First-principles data

Within HSE06, substitutional magnesium (Mg_In) with additional hydrogen near the a-HfO₂/a-In₂O₃ heterointerface (3.0 Å from interface 1 on the amorphous In₂O₃ side) (remark: one site in one model; shallow levels aren't counted; its depth differs with its charge) is found to have a lowest-formation-energy charge state with the Fermi level at the valence band edge of amorphous In₂O₃ of 2 e and an equilibrium defect charge in the n-type limit, E_F = E_C of amorphous In₂O₃ of 0.00 e.